Calculated properties

According to MS0, a neutral Sn vacancy (site 2 of 6) in Sn6Ge7Si3 (Pm) (32-atom cell, from the pure elements) (remark: doubtful: it includes the strain energy of another functional's geometry) has a defect formation energy of 1.93 eV. According to BLYP, NbIrCo2 (P4/mmm) has a D(E) averaged from about 0.4 eV below to about 0.4 eV above E_F of 0.910 states/eV per atom. At the TM level, a (110)-oriented surface of MgZrPdAg (F-43m, No. 216) (slab thickness = 4.6 Å) shows a work function of 4.08 eV. At the GGA-PBEsol level, Pt2AgB (P2_1/m, No. 11) (remark: doubtful: it relaxed to a cell whose proportions differ from the given one's by over 8%) shows a Debye temperature Θ_D from the average sound velocity of 272.7 K. According to MS0, a (100)-oriented surface of ordered In0.8Ga0.2As (I-4, No. 82) (slab thickness = 19.0 Å) has an ionisation energy of 4.68 eV. According to DFT-LDA, Br substituting for S (site 3 of 3) in Ag2PbGeS4 (Ama2) (12.5% Br) has a calculated energy gap between occupied and unoccupied states of 0.024 eV. At the HSE level, the (010) surface of HgZn2S3 (Fdd2) (5.9 Å film) shows an ionisation energy of 6.44 eV. According to PET-OMAD-S (machine-learned potential), Se-site Bi (Bi_Se) (site 1 of 2) in a sheet of Zr3S2Se4 (substituted fraction x = 1/12) has a substitutional energy of 2.69 eV. At the MS0 level, the (100) surface of KNaLaNbO5 (P4/nmm) (8.6 Å film) (remark: doubtful: it includes the strain energy of another functional's geometry) shows a surface energy γ of 0.82 J/m². At the r²SCAN level, neutral H in an interstitial position (H_i) in ordered CdS0.5Se0.5 (R3m, No. 160) (supercell of 48 atoms) shows a largest atomic shift in the host crystal of 0.908 angstrom. According to r²SCAN, Fe-site Cr (Cr_Fe) (12-fold site) in Fe2Ge (P-62m, No. 189) (substituted fraction x = 1/18) (remark: doubtful: the cells may differ in a second way, such as a distortion that only some of them made, so their differences needn't come from the stated change) has a D(E) averaged from about 0.4 eV below to about 0.4 eV above E_F of 0.552 states/eV per atom, a spin polarisation of the electronic states near the Fermi level of -55.51 %, a net spin magnetisation per cell of 41.69 Bohr magnetons and a largest local spin magnetic moment μ_spin of 2.721 Bohr magnetons. At the HSE06+D3(BJ) level, ordered Zr0.5Ti0.5Se1.5Te0.5 (P3m1, No. 156) (remark: doubtful) shows a D(E) averaged from about 0.4 eV below to about 0.4 eV above E_F of 0.139 states/eV per atom.